Calculated properties

* bixbyite In2O3 (space group Ia-3), Au on In's site, charge +1, spin 1/2, on the In site with 6 O at a mean 2.18 Å, about Ci symmetry, nucleus: In with 6 O at 2.12 to 2.27 Å, 3.38 Å from the atom with the most spin, mean of 2 alike: r2SCAN on HSE06 geometries (remark: this charge is never the stable one; the sign means little, as η is near 1) C_Q(¹¹⁵In) 80.1 MHz